Computed values

V_O defect in the interface region of HfSiO4 on Si(001), 7.1 Å into the amorphous HfSiO4 from interface 1, the upper (001) face of Si against HfSiO4, at a site bonded to 2 Hf + 1 Si by HSE06 (remark: one site in one model; a nearby site is lower; a lower state of another sort isn't counted; not converged with the cell's size; a lower structure may be missing; this method missed its lab check) => energy of the +2/0 charge transition level above the valence-band maximum of silicon 1.02 eV, E_CBM(Si) − ε(+2/0) 0.10 eV, E(+2/0) − EV, with EV of amorphous HfSiO4 3.96 eV, thermodynamic transition level (+2/0), energy below the conduction band minimum of amorphous HfSiO4 1.94 eV
(110) surface of ZnF2, ligand transfer F* + Sn(acac)2 → acac* + SnF(acac), which hands acac to a top Zn atom (originally bonded to 5 F), 1.65 nm² cell by r2SCAN+rVV10 (remark: not checked against measurements) => E_ads of the reactant prior to reaction (more negative = stronger binding) -2.31 eV, ΔE_rxn (separated reactants → separated products) -0.71 eV
gaseous CrCp(CO)(NO)⁺, doublet, cation of: carbonyl(cyclopentadienyl)(nitrosyl)chromium by ωB97M-V//ωB97X-D3(BJ) (remark: a ground state's spin is unsure; spin-contaminated) => electronic spin-state splitting E(S=5/2) − E(S=1/2) 0.41 eV
monoclinic zirconium oxide, Sc_Zr–H_i pair, charge +1, spin 1/2, about C1 symmetry, nucleus: Zr with 7 O at 2.02 to 2.29 Å, 2.18 Å from the atom with the most spin by r2SCAN on HSE06 geometries (remark: a lower, rearranged state exists; the isotropic part is numerically unsure by about 3 MHz; the isotropic part lacks core polarization; in a test radical the isotropic part was over 25% off the all-electron value) => isotropic ⁹¹Zr HFCC 10.3 MHz
niobium mononitride (NbN) (space group Fm-3m, #225), under a constant hydrostatic tension of 2 GPa, in tension along [100], other stresses relaxed, stress and strain counted from the hydrostatic state by RPBE (remark: not checked against measurements; in r2SCAN the structure is unstable, or nearly so, even before it's strained; earlier instabilities weren't tested) => ideal tensile strength (ITS, first local maximum in true stress) 23.9 GPa, engineering strain corresponding to the ideal tensile strength 12.5 %
Si (space group P63/mmc), O on Si's site at the I3 (T2) stacking fault on (0001), charge 0 by r2SCAN (VASP) => relaxation volume far from the fault -11.5 Å3
gas-phase dissociative electron attachment e⁻ + CoCp(NCMe) → CoCp⁻ + MeCN, NCMe: acetonitrile by B2GP-PLYP-D3(BJ)//ωB97X-D3(BJ) (remark: not checked against measurements; a ground state's spin is unsure; spin-contaminated; a structure keeps a stray imaginary mode) => minimum energy thermochemically required for the reaction at 0 K 0.14 eV
Zn replacing Ga near the interface of Si3N4 on the polar GaN surfaces, 3.5 Å into the GaN from interface 1, the Ga face, (0001), of GaN against Si3N4 by HSE06 (remark: one site in one model; shallow levels aren't counted) => stable charge state at the VBM of GaN 0.00 e, q (EF at GaN CBM) -1 e
wurtzite ZnO (space group P63mc), Sb on Zn's site, net spin 0 μB at charge +3 and 1 μB at charge +2, in a metastable form at charge +2 by HSE06 + one-dimensional multiphonon theory (remark: one charge is never the lowest (negative U); from an extrapolated curve; near or past the s-wave limit, so it only shows fast capture; such values missed their lab check badly, and real capture can be far faster) => direct multiphonon electron capture cross-section at room temperature, charge state +3 2.3e-11 cm², direct multiphonon electron capture cross-section at 150 K, charge state +3 4.8e-11 cm², direct multiphonon electron capture cross-section at 450 K, charge state +3 1.4e-11 cm², nonradiative electron capture coefficient at room temperature, direct multiphonon emission, for a center initially in charge state +3 0.00054 cm³/s, activation energy of the electron capture cross-section near 300 K, charge state +3 -0.03 eV
anatase titania, Co_Ti, charge +2, spin 3/2, about C1 symmetry, nucleus: O with 1 Co at 1.85 Å and 2 Ti at 1.97 Å, 1.85 Å from the atom with the most spin by r2SCAN on HSE06 geometries (remark: a lower, rearranged state exists; in a test radical the isotropic part was over 25% off the all-electron value) => ¹⁷O Fermi contact term -4.01 MHz, axial component of the ¹⁷O hyperfine tensor, (A∥ − A_iso)/2 2.84 MHz
monoclinic hafnium dioxide, Lu_Hf–S_O pair, charge -1, on the O site with 3 Hf at 2.04 to 2.14 Å, atom: S with 4 Hf at 2.37 to 3.16 Å, 1 Lu at 2.63 Å and 8 O at 2.66 to 3.00 Å, part of the defect by HSE06 ΔSCF on r2SCAN geometries (remark: such values missed their lab check, which had only other elements) => S 2p core-level binding energy shift relative to substitutional S on the O site in charge state 0 -0.34 eV
bare Ru(0001), band of the umbrella of CH3 bonded to Pt (the lower in wavenumber of 2 such; 2 modes per cell) at the reacting site after the step Pt(MeCp)Me3 → C9H15Pt* + H* (Pt(MeCp)Me3 dissociates at a C-H bond of the ring's methyl), 1.0 nm² cell by r2SCAN+rVV10 (remark: such values missed their lab check in r2SCAN+rVV10; the product may have lower forms) => intensity-weighted ⟨ν̃_harm⟩ 1239 cm⁻¹, harmonic frequency with H replaced by D 950 cm⁻¹
indium gallium zinc oxide (ZnInGaO4) (space group R3m, #160), Ca_Zn, ordered model, neutral, 1e20 defects/cm³, averaged over directions by HSE06 (partly with r2SCAN force constants) + T-matrix and Boltzmann transport (remark: the same calculation in r2SCAN missed its lab check; the real, disordered material conducts heat much less well; probably a little high, from the phonon mesh) => excess thermal resistivity at room temperature 4.3 m K/kW
titanium monosilicide (TiSi) (space group Pnma, #62), Zr_Ti by PBEsol on r2SCAN geometries (remark: not checked against measurements) => heat of solution of zirconium (references: bulk Zr and bulk Ti) -0.04 eV
amorphous phase of In-Ga-Zn-O with 1:1:4 cation stoichiometry, O atom (neighbours Ga at 1.90 Å (which has 4 O), Ga at 1.93 Å (4 O), Zn at 2.04 Å (4 O), In at 2.33 Å (5 O); 3.16 Å from the defect) at an O vacancy (charge 0; the missing O was bonded to 2 In and 2 Zn; nearest metals In at 1.5 Å, Zn at 1.8 Å, Zn at 2.2 Å, Ga at 3.0 Å and In at 3.1 Å) by HSE06 on r2SCAN geometries (remark: such values missed their lab check; a learned potential made the glass) => ¹⁷O quadrupole coupling C_Q (eQV_zz/h) -2.88 MHz, ηQ 0.84
nickel (Ni) (space group Fm-3m, #225), (465) surface plane, unreconstructed, vicinal to (111) by GGA-PBEsol (remark: not checked against measurements) => surface energy σ 2.5 J/m^2 [experimental value: Ni (Fm-3m): mean surface energy 1.81 J/m² (solid at melting point)]